Computed values

compound; symmetry; system; method; remark; result; expt.
HfPd₂Cu; P4/mmm; -; DFT-PBEsol; -; volume per atom 15.3 A^3/atom; -
InGaSb₂ (110) surface; Pmc2₁; 11.6 Å thick film; DFT-HSE06; doubtful: it includes the strain energy of another functional's geometry; surface energy 0.38 J m-2; -
Zr7TiN8; P4/mmm; neutral Zr vacancy (site 2 of 3), 32-atom cell; DFT-PBEsol; -; density of states N(E) averaged over approximately EF ± 0.4 eV 0.341 states/eV per atom; -
ScHfTi₆; Amm2; -; DFT-r2SCAN; -; volume per atom 18.7 A^3/atom; -
MgAg₂Al₂; P1̄; -; SOGGA; -; volume per atom 17.0 A^3/atom; -
Sc2IrPd3Si4; P-4m2; neutral Ir vacancy, 40-atom cell; rMS-RPBEl; -; density of states N(E) averaged over approximately EF ± 0.4 eV 0.433 states/eV per atom; -
RbGeF₂Cl (010) surface; P2₁/m; 15.0 Å thick film; r2SCAN-L; -; EA 2.17 eV; -
YGaF₆ (001) surface; Fm3̄m; 8.1 Å thick film; DFT-HSE06; -; "mean nearest-neighbour distance 1.916 angstrom; extent of the slab's atomic coordinates along the surface normal 8.015 angstrom; shortest interatomic contact 1.750 angstrom"; -
BaCo₂Ga₉; P6/mmm; neutral H interstitial, vs. pure elements, 24 atoms/cell; DFT-HSE06; doubtful: it includes the strain energy of another functional's geometry; formation energy E_f 0.40 eV; -
Ba₂CdP₂ (100) surface; Cmc2₁; 8.9 Å thick film; BLYP; -; EA 1.71 eV; -
Co₂NiAl (112̄0) surface; R3m; 3.8 Å thick film; PET-OMat-S (machine-learned potential); -; surface energy 1.98 J m-2; -
MgSO4; I41/amd; -; DFT-PBEsol; -; formation enthalpy -1.98 eV per atom; MgSO4 (phase not stated): formation enthalpy -302.31 kcal/mol
Au₅Sn; R32; Y substitutional on Au (next to 10 Au and 2 Sn), substitution level 1/20; DFT-r2SCAN; -; density of states N(E) averaged over approximately EF ± 0.4 eV 0.303 states/eV per atom; -
SrCo₂Sb₂ (101) surface; I4/mmm; 4.0 Å thick film; r2SCAN+rVV10; doubtful; net magnetization 0.80 μB/atom; -
CaTi₂IrO₈; Cmmm; -; DFT-HSE06; -; density of states N(E) averaged over approximately EF ± 0.4 eV 0.209 states/eV per atom; -
AgBC₄N₄; P4̄3m; Al substitutional on N, substitution level 1/16; r2SCAN+D3(BJ); doubtful: it includes the strain energy of another functional's geometry; substitution energy 3.98 eV; -
hexagonal Ti₅Si₃; -; In substitutional on Ti (15-fold site), substitution level 1/20; DFT-HSE06; -; substitution energy 2.02 eV; -
Pb₂CdSeTe₂ (112̄0) surface; P3m1; 10.9 Å thick film; DFT-PBEsol; -; EA 3.95 eV; -
Ta₃Al (001) surface; Cmcm; 7.0 Å thick film; optB88-vdW; -; WF 5.00 eV; -
YHfCu₄ (101) surface; P4/mmm; 9.3 Å thick film; DFT-r2SCAN; -; density of states N(E) averaged over approximately EF ± 0.2 eV 0.739 states/eV per atom; -
HfTi3S2Se4Te2; Cm; -; r2SCAN+D3(BJ); -; "D_calc 5.595 g cm⁻³; mean nearest-neighbour distance 2.533 angstrom; lattice parameter a 12.53 angstrom; unit-cell edge length b 7.177 angstrom; unit cell dimension c 8.865 angstrom; lattice angle β of the conventional cell 134.6 deg"; -
Cd₇Se₂Te₅; R3m; Hg substitutional on Cd (site 4 of 7), substitution level 1/21; MACE-MPA-0 (machine-learned potential); -; substitution energy 0.75 eV; -
La8Sb5S3; R-3m; -; DFT-HSE06; -; volume per atom 31.2 A^3/atom; -
Ta₂Nb₂Ru; I4/mmm; -; DFT-HSE06; -; calculated bandgap energy 0.00 eV; -
CaScCuSe₃; P2₁/m; -; HISS; -; "calculated Eg^dir 1.676 eV; mh* (harmonic average over directions) 0.582 m_e"; -
Hf₃Ta₃Zr₂V; R3; -; DFT (LDA); -; "reflectance at 589 nm 58.52 %; real refractive index (589 nm) 2.509; extinction coefficient at 589 nm 3.447; real refractive index (193 nm) 1.113; extinction coefficient at 193 nm 2.574"; -
MnCoO₄; C2/m; 2D form, 3-layer; DFT-r2SCAN; -; ionization potential (IP) 8.15 eV; -
PdSbF₆ (001) surface; Fm3̄m; 4.2 Å thick film; WC; -; WF 7.04 eV; -
Co₆Al₇Ga; Pm; -; DFT-PBEsol; -; formation enthalpy -0.48 eV per atom; -
Ni₇PtCu; Fmm2; -; SevenNet-l3i5 (machine-learned potential); -; volume per atom 11.5 A^3/atom; -
chalcopyrite MgSiAs2; I-42d; Ge substituting for Si, 1 in 16; DFT-HSE06; doubtful: it includes the strain energy of another functional's geometry; substitution energy 0.23 eV; -
MgIrP; Pnma; -; DFT-HSE06; -; density of states N(E) averaged over approximately EF ± 0.4 eV 0.232 states/eV per atom; -